Calculated properties

Crystal & Symmetry & Method & Remark & Result \\
\hline
Ba3ErNp2O9 & Cm & HSE06 hybrid DFT & 4f levels left out & calculated minimum vertical gap between the valence and conduction bands 2.55 eV \\
GdSbSe & P4/nmm & r²SCAN+rVV10 & - & Fermi-level DOS including spin-orbit effects 0.016 per eV per atom \\
KLiFeBr$_{4}$ & I$\bar{4}$ & r²SCAN+U+rVV10 & - & electron density-of-states effective mass 22 m₀; N$_{C}$ (300 K) 2.7e+21 cm⁻³; separation between the lowest conduction band and the next one of the same spin 0.30 eV; m$_{h}$* (DOS) 17 m₀; valence band effective density of states N$_{v}$ at room temperature 1.7e+21 cm⁻³; spacing between the uppermost valence band and the next one of like spin 0.29 eV \\
Hf$_{2}$AgZn$_{16}$ & R3m & r2SCAN meta-GGA & - & reflectance dip wavelength 730 nm; R$_{min}$ at the reflectivity dip 54 % \\
CsSmS$_{2}$ & R$\bar{3}$m & r²SCAN+rVV10 shifted to the HSE06 gap & - & n$_{⊥c}$ (λ = 589 nm) 2.31; index of refraction for c-polarized light (589 nm) 2.22 \\
TlSr$_{2}$OsO$_{6}$ & P1 & r2SCAN meta-GGA & - & per-atom electron population of the occupied Tl(6s) states 1.7; barycentre of the filled part of the Tl 6s band referenced to the valence band edge E$_{v}$ -4.17 eV; per-atom electron population of the occupied Tl(6p) states 0.7; barycentre of the filled part of the Tl 6p band referenced to the valence band edge E$_{v}$ -3.75 eV; per-atom electron population of the occupied Os(5d) states 4.9; barycentre of the filled part of the Os 5d band referenced to the valence band edge E$_{v}$ -6.09 eV \\
Fe$_{2}$Al$_{3}$ & I4/mmm & r2SCAN meta-GGA & - & V/N 12.4 Å³/atom \\
Ti$_{4}$MoC$_{4}$N & R$\bar{3}$m & r2SCAN meta-GGA & - & worst-axis resistivity scaling figure of merit ρ$_{0}$ × λ 16.1 ×10⁻¹⁶ Ω m² \\